Computed values

technetium–tungsten neutral-atom pair in isolation, ΔE = E_pair − ΣE_atom, lowest electronic state identified by scalar-relativistic PBE0 (remark: not checked against measurements) => interatomic potential at 0.8 Å 625.4 eV, interatomic potential at 0.9 Å 365.9 eV, interatomic potential at 1 Å 215.5 eV
clean Ru(0001) surface, C atom (in CO; bonded to O, and to 3 Ru of the surface) of reacted W(CO)6 (split into C5O5W (on Ru) and CO (on Ru)), surface coverage 0.99 nm⁻² by RPBE ΔSCF on r2SCAN+rVV10 geometries (remark: its lab check passed, but had no case like this; other products may be lower) => C 1s BE (vs. EF, one-point calibration to experiment) 285.03 eV
the gas-phase ion-pair formation e⁻ + HfCl2(NEt2) → HfCl2⁻ + NEt2⁺ (rearranged) + e⁻ by ωB97M-V//ωB97X-D3(BJ) (remark: not checked against measurements) => thermodynamic threshold energy at 0 K 7.76 eV
amorphous InZnO_x (In/Zn = 1/5), O atom (neighbours Zn at 2.00 Å (which has 4 O), Zn at 2.00 Å (3 O), Zn at 2.03 Å (4 O), In at 2.19 Å (6 O); 2.61 Å from the defect) at interstitial H (charge -1; as H on metal; nearest metals Zn at 1.7 Å, Zn at 1.7 Å, In at 2.7 Å, In at 3.0 Å and Zn at 3.0 Å) by r²SCAN (remark: not checked against measurements; a learned potential made the glass; usually not the lowest form at this charge; without the cell's charged background, about 0.2 eV higher per unit of positive charge; with the core hole its sign may differ) => initial-state O 1s binding energy relative to the average for oxygen in the defect-free film -0.14 eV, initial-state ΔBE(O 1s) vs. the same atom without the defect -0.32 eV
Au₃Cd (No. 221) by TASK (remark: not checked against measurements) => total Fermi surface area, summed over both spins 35.3 Å⁻², mean Fermi velocity vF 15.0 ×10⁵ m/s, Fermi-level DOS per atom 0.264 states/(eV atom)
dissociation of gaseous FeBr(CO) into FeBr and CO by PBE0-D3(BJ)//ωB97X-D3(BJ) (remark: not checked against measurements; a ground state's spin is unsure) => BDE at 0 K 1.74 eV
Y-doped monoclinic HfO₂ (P21/c) with Y on 6.25% of cation sites and charge-compensating vacancies on 1.56% of O sites, no applied stress, one SQS realization with cell contents Hf₃₀Y₂O₆₃ by HSE (remark: not checked against measurements) => smallest pseudocubic lattice constant 5.147 Å, intermediate pseudocubic lattice parameter 5.192 Å, max(apc, bpc, cpc) 5.315 Å
free-standing ZrO₂ slab (parent phase: antipolar orthorhombic Pbca, orientation: (100), cation layers: 6), indexed with a = 10.1 Å, b = 5.3 Å, c = 5.1 Å, coverage of 4 H₂O per 27 Å² on each surface by r2SCAN+rVV10 (remark: not checked against measurements; some molecules are loosely bound and turn easily; sensitive to the arrangement of H; the k-mesh can miss a band edge) => two-surface average ionization energy (IE) 7.76 eV, electron affinity χ (two-surface average) 3.47 eV, calculated energy gap (counting any surface states) 4.30 eV
germanium–arsenic neutral-atom pair in isolation, ΔE = E_pair − ΣE_atom, lowest electronic state identified by scalar-relativistic PBE0 (remark: not checked against measurements) => interatomic potential at 0.25 Å 10700.0 eV, interatomic potential at 0.3 Å 7009.2 eV, interatomic potential at 0.35 Å 4629.8 eV, interatomic potential at 0.4 Å 3199.9 eV, interatomic potential at 0.45 Å 2298.9 eV, interatomic potential at 0.5 Å 1673.5 eV
InAs (No. 186), slip by 1/3[-12-10] on the (10-10) plane, narrowly spaced planes, interplanar spacing 1.24 Å by r²SCAN => length of the slip vector, b 4.311 Å
loss of one Br atom from adsorbed WBr₄ to the surface, forming WBr₃* and Br*, on Si-terminated WSi₂(112) in the tetragonal phase by optB88-vdW//rev-vdW-DF2 (remark: this method puts whole depositions too far uphill; the surface itself rearranges) => ΔrE for separately adsorbed species -1.94 eV
gaseous Si(GeH3)F3, name: trifluoro(germyl)silane by ωB97X-D3(BJ) => ZPE 0.912 eV, lowest harmonic wavenumber ν̃_min 95 1/cm, highest harmonic vibrational frequency 2209 1/cm
Pt (Fm-3m), F migration by the interstitial mechanism by r2SCAN + harmonic transition-state theory (remark: not checked against measurements; run without spin, though r2SCAN would give the crystal moments; most of the impurity would be trapped at vacancies, so a measured diffusivity would be lower) => log10 of the diffusion coefficient in m²/s at 100 °C -15.7, log10 of the diffusion coefficient in m²/s at 400 °C -11.5, log10 of the diffusion coefficient in m²/s at 800 °C -9.5, effective activation energy of diffusivity, −kB d(ln D)/d(1/T), at 400 °C 0.70 eV, base-10 logarithm of the Arrhenius prefactor for diffusion in m²/s at 400 °C -6.3
Sc-V co-doped m-ZrO₂ (P21/c), 6.25 cat% Sc and 6.25 cat% V, no applied stress, one SQS realization with cell contents Zr₂₈Sc₂V₂O₆₄ by r2SCAN+rVV10 (remark: not checked against measurements) => arithmetic mean of the Voigt and Reuss bulk moduli 171 GPa, polycrystalline shear modulus in the Hill approximation 81 GPa
otherwise chlorine-terminated Si(001)-2×1 surface, reaction Ge2H6(g) → Ge2H5* + H* (dissociative adsorption) at the two atoms of one dimer (bare Si and bare Si), simulation box cross-sectional area: 2.36 nm2 by HSE06-D3(BJ)//r2SCAN+rVV10 (remark: its k-points omit Γ, so the gap may be too wide) => calculated band gap of the thin slab before the reaction step (surface states included) 1.56 eV, highest occupied level of the slab relative to the vacuum level before the reaction -6.32 eV, energy of the slab's lowest unoccupied state relative to the vacuum level before reaction -4.76 eV, calculated E_gap (thin slab, incl. surface states, TS) 1.74 eV, calculated final-state thin-slab band gap (products adsorbed, surface states included) 2.29 eV
near-interface O vacancy with added SH, for a-Al₂O₃ on a-InGaZnO₄, depth in a-Al₂O₃ = 0.6 Å, relative to interface 1 by HSE (remark: one site in one model; a lower structure may be missing; the passivant doesn't stay bonded at the defect; not checked against measurements) => passivation reaction energy (negative if exothermic) exchanging atoms with orthorhombic S8 and H2 molecules (Fermi level at mid-gap of amorphous InGaZnO4) 0.83 eV, DFT reaction energy of H₂S passivation with 1/2 H₂ by-product, EF at mid-gap in amorphous InGaZnO₄ (negative values exothermic) 1.26 eV
HfZrO4 (Pc), vacancy of Zr, an ordered alloy, in its lowest form at each charge by HSE (remark: not checked against measurements) => ΔE_form at ε_vol = -1.5% (hydrostatic), q = -4, EF at VBM 202 meV, ΔE_form at ε_vol = +1.5% (hydrostatic), q = -4, EF at VBM -206 meV, E_form(ε_biax = -2%) − E_form(ε_biax = 0), (001) plane, q = -4, EF = EV 135 meV, E_form(ε_biax = +2%) − E_form(ε_biax = 0), (001) plane, q = -4, EF = EV -286 meV, formation energy change ΔE_form at the VBM for defect charge -4 (uniaxial stress ∥ [100], -1% strain) -47 meV, formation energy change ΔE_form at the VBM for defect charge -4 (uniaxial stress ∥ [100], +1% strain) 32 meV
Ti(NH)Cl adsorbed on the N/Ti-terminated TiN(100) surface by RPBE//rev-vdW-DF2 (remark: the same calculation in rev-vdW-DF2 missed its lab check) => ΔE_form (ref. Ti(s), HCl(g), NH₃(g), H₂(g)) -1.56 eV
clean Cu(111) surface, HfCl4 adsorbed on a full inhibitor layer of acetic acid (bound by AcOH → C2H3O2* + ½ H2; 6.7 per nm²), less one molecule per cell,, 1.48 nm² of surface per supercell by r2SCAN+rVV10 (remark: the inhibitors move aside, over an unknown barrier) => minimum interatomic distance between Cl of the adsorbed molecule and Cu of the substrate surface 2.35 Å, d(Hf_mol···O_inh), shortest 2.06 Å, precursor Hf height above the top non-hydrogen atom of the undisturbed layer 0.4 Å, total Bader charge of the adsorbed molecule -0.04 e
vacancy-compensated Ge-doped zinc-blende Al₀.₆₇Sc₀.₃₃N (Ge on 6.25% and vacancies on 2.08% of cation sites), no applied stress, one SQS realization with cell contents Al₂₈Sc₁₆Ge₃N₄₈ by r2SCAN+rVV10 => average effective coordination number of Al 4.0, d_mean(Al), bond length 1.908 Å, average effective coordination number of Sc 3.9, d_mean(Sc), bond length 2.072 Å, average effective coordination number of Ge 3.9, d_mean(Ge), bond length 1.875 Å
the reaction Rh(cod)* + O* → Rh(cyclo[CCH2CH2CHCHCH2CH2CH])* + OH* on Rh(211), cod: 1,5-cyclooctadiene by harmonic transition-state theory on optB88-vdW//rev-vdW-DF2 (remark: the same calculation in rev-vdW-DF2 missed its lab check on barriers) => log10 of the forward reaction rate per site in s⁻¹ at unit coverages and 200 °C 0.0, log10 of the forward reaction rate per site in s⁻¹ at unit coverages and 300 °C 2.2, log10 of the forward reaction rate per site in s⁻¹ at unit coverages and 400 °C 3.8, log10 kb (s⁻¹ per site, unit coverages) at 300 °C 0.0
MoCl₅(g) + 5/4 CH₃OH(g) → Mo(s) + 5/4 CO(g) + 5 HCl(g) by ωB97M(2) with measured sublimation enthalpies (remark: the same calculation in ωB97M-V missed its lab check) => ΔH_rxn(298 K) 0.57 eV
single Ir adatom at an Sn-substituted A-type step of Ir(111), with every second edge atom replaced by Sn by r2SCAN+rVV10 (remark: this method missed its lab check on metal adatoms; the adatom is metastable, as it's lower once it enters or rearranges the surface; the added element's arrangement is assumed) => atomic adsorption energy at the ascending step edge, relative to the free atom (negative if bound) -6.803 eV
amorphous Ta₂O₅ with 4.7×10¹⁴ OH/cm², reaction OH* + AcOH → OAc* + H2O (AcOH = acetic acid), 1.27 nm² of surface per supercell by ωB97M-V//r2SCAN+rVV10 (remark: not checked against measurements; one patch of a glass that a learned potential made; the slab has a lower form) => final-state energy with products adsorbed, relative to reactants at infinite separation -1.21 eV, E(separated products) − E(separated reactants) 0.00 eV, ΔE, separated reactants → separated products, annealed surface -0.33 eV, desorption energy E_des of the gas-phase product 1.21 eV
mixed-dimer (2×4) reconstruction of otherwise bare GaP(001), reaction C2H5* → H* + C2H4(g) (β-hydride elimination; the group's β H atom goes to a surface P atom that is bonded to its site) at the two atoms of one dimer (Ga-C2H5 and bare P), slab model with a 2.36 nm² lateral cell by r2SCAN+rVV10 => ΔE_ZPE of activation -0.19 eV, change in zero-point energy on reaction to the separated products -0.15 eV
beta-Si₃N₄, P_Si, spin state with total moment 0 μB for defect charge -1 and 1 μB for defect charge -2 by r²SCAN (remark: it has rearranged away from the named sites; one charge is never the lowest (negative U); such values missed their lab check) => lattice relaxation energy in charge state -1, starting from the relaxed structure of charge state -2 1.97 eV, dimensionless Huang–Rhys coupling constant S for the defect relaxing in charge state -1 from its charge -2 geometry 28, ħΩ (charge -1, -1/-2 configuration coordinate) 67 meV, ħΩ (charge -2, -1/-2 configuration coordinate) 38 meV, PL FWHM (0 K, hole capture, initial charge -2) 0.64 eV
amorphous InGaZnO4 of low density (5.53 g/cm³), O atom (bonded to 4 In; 3.35 Å from the defect) at an O vacancy holding one H (charge -1; as H on metal; the missing O was bonded to 2 In and 1 Zn; nearest metals Zn at 1.7 Å, In at 1.7 Å, In at 2.3 Å, Zn at 3.2 Å and In at 3.3 Å) by r²SCAN (remark: such values missed their lab check; a learned potential made the glass; metals trap two of the electrons, and in HSE06 such forms are almost never as stable as charge +1) => C_Q (e²qQ/h) of ¹⁷O -1.89 MHz, EFG asymmetry parameter η 0.42
trisilylamine adsorbed on amorphous Al2O3 with 7.2 F per nm², coverage 0.90 per nm², intact by rev-vdW-DF2//r2SCAN+rVV10 (remark: not checked against measurements; one small patch, and a learned potential made the glass; the surface is metastable, as it has a lower form) => binding energy to the surface (negative if bound) -1.14 eV
Ta (Im-3m), step along [001] on the (110) surface, unreconstructed, one layer high, from the vicinal (750) surface with terraces 13.9 Å wide, for the Ta atom with 11 neighbours within 3.41 Å by GGA-PBEsol => z − z_bulk (z along the outward normal of the vicinal surface) 0.02 Å, average bond length change relative to bulk 0.0 %, centre of the occupied d band (εd − EF) -1.57 eV
a-InGaZnO (In:Ga:Zn = 3:2:1), Ga atom (bonded to 4 O at 1.84 to 1.89 Å), no defects, quench #1 by LAK on r2SCAN geometries (remark: such values missed their lab check; a learned potential made the glass) => ⁷¹Ga quadrupole coupling constant (C_Q) 19.6 MHz
B1 MgO, C_Mg, q = -2, spin moment 2 μB, C relaxed off-site into an interstitial-vacancy-like configuration, defect density 1e20 cm⁻³, without phonon-carrier scattering by r2SCAN + T-matrix and Boltzmann transport (remark: this method missed its lab check on dopants that give free carriers; the defect's scattering is probably a little low; leaves out scattering by the defect's spin or reorientation) => lattice thermal conductivity at 300 K with defect scattering from force-constant changes only 31.6 W/mK
rutile SnO2 (P42/mnm), V on Sn's site, charge +1, no free-carrier scattering, 1e20 defects/cm³, averaged over directions by r2SCAN + T-matrix and Boltzmann transport (remark: this method missed its lab check on dopants that give free carriers; the defect's scattering is probably a little low; the change in the bonds probably reaches beyond the atoms calculated) => relative decrease in lattice thermal conductivity κL at 300 K 23 %, defect-induced thermal resistivity at 300 K 6.2 m K/kW